First-principles data

With WC, we obtain for CsAlS2 (Fd-3m) a volume of 32 Å³/atom.
With PBEsol0, we obtain for BiSbS₃ (P2₁/m) a theoretical minimum direct band gap of 1.525 eV.
Calculations on Na₅LiSe₆ (P-62m) with SCAN (remark: doubtful: the k-mesh, or the interpolation on it, may be too coarse) yield a mean density of states in a window of roughly ±0.4 eV centred on E_F of 0.170 states/eV per atom.
Calculations on Ga₅AlN₆ (P31m) (uniaxial [11-20] strain of -2%) with LDA yield a reciprocal of the direction-averaged inverse hole effective mass of 0.474 m₀.